First-principles data

triclinic TaVSn2Se8 in P-1, No. 2 by r2SCAN -> D(E) averaged from about 0.4 eV below to about 0.4 eV above E_F 0.367 states/eV per atom, spin polarisation near the Fermi level 34.32 %, largest on-site spin moment 1.756 Bohr magnetons
tetragonal V2CrRu9 in P4/mmm, No. 123 by PBEsol -> D(E) averaged from about 0.4 eV below to about 0.4 eV above E_F 1.116 states/eV per atom, Hill shear modulus 163.8 GPa, Hill Young's modulus E_H 418.0 GPa, elastic tensor component C11 458.9 GPa, elastic tensor component C12 238.5 GPa, elastic tensor component C13 238.7 GPa